Calculated properties

crystal	space group	system	functional	remark	γ_surf [J m⁻²]
ScZr5Ru4 intermetallic	P4/mmm, tetragonal	(101) facet, 12.7 Å film	SG4	doubtful: it includes the strain energy of another functional's geometry	2.38
manganese aluminum oxide Mn2AlO6	P-31m, trigonal	(10-10) facet, 12.2 Å film	MACE-MPA-0 (machine-learned potential)	-	1.75
CaMg2PBi (11-20) surface	P3m1, trigonal	8.9 Å film	PET-OMAD-S+D3(BJ) (machine-learned potential)	-	0.95
Cd3HgSeTe3 (010) surface	Cm, monoclinic	9.1 Å film	PBEsol	-	0.23
Zr4SiC2P (11-20) surface	P-6m2, hexagonal	6.7 Å film	r2SCAN+SOC	doubtful: it includes the strain energy of another functional's geometry	2.00
Pt2CuIn4 intermetallic	R-3m, rhombohedral	(10-11) facet, 7.4 Å film	r²SCAN	-	0.81
RbSbF3Br (010) surface	P-1, triclinic	20.4 Å film	SOGGA	doubtful: it includes the strain energy of another functional's geometry	0.16
barium copper oxide Ba2Cu3O5	Immm, orthorhombic	(010) facet, 7.9 Å film	MACE-MPA-0 (machine-learned potential)	-	0.61
strontium calcium oxide Sr5CaO6	C2/m, monoclinic	(010) facet, 5.4 Å film	rigid-ion Morse (force field)	-	1.09
Ga8Sn intermetallic	I4/mmm, tetragonal	(100) facet, 8.7 Å film	LDA	-	0.59
copper iron sulfide CuFe2S3	Pnma, orthorhombic	(010) facet, 14.4 Å film	PBEsol	doubtful: this method may have relaxed the cell to another structure than the given one	0.92
nickel gold tin antimonide NiAuSnSb	P3m1, trigonal	(11-20) facet, 4.1 Å film	MACE-MPA-0 (machine-learned potential)	-	0.60
cesium lead bromide Cs2PbBr4	C2/m, monoclinic	(100) facet, 18.7 Å film	PET-OMAD-S (machine-learned potential)	-	0.13
CsRbAuCl	R3m	(11-20) surface, 14.4 Å film	r2SCAN+D3(BJ)	-	0.27
barium magnesium silicide BaMg2Si2	I4/mmm, tetragonal	(100) facet, 11.5 Å film	r²SCAN	-	0.98
Rb3O4F	I4/mmm	(100) surface, 6.1 Å film	SevenNet-0 (machine-learned potential)	-	0.28
La2Ni4P3	I-4m2	(100) surface, 7.9 Å film	PBEsol	-	1.62
CaInO2Cl (100) surface	C2/m, monoclinic	21.6 Å film	HSE06	-	0.75
Ta3AsP2	P-6m2	(11-20) surface, 8.3 Å film	HISS	doubtful: it includes the strain energy of another functional's geometry	2.71
Ca2LaNi	P4mm	(110) surface, 5.0 Å film	PBEsol	-	0.60
BaAg2Zn2	I4/mmm	(100) surface, 9.4 Å film	LDA	doubtful: it includes the strain energy of another functional's geometry	0.78
TlZnCl3	C2/m	(001) surface, 19.4 Å film	r²SCAN	-	0.08
ZrRuAl	P-62m	(10-10) surface, 8.4 Å film	PET-OMat-S (machine-learned potential)	-	1.64
Sc4CoCu3 intermetallic	P4/mmm, tetragonal	(110) facet, 11.2 Å film	HSE06	doubtful: it includes the strain energy of another functional's geometry	1.52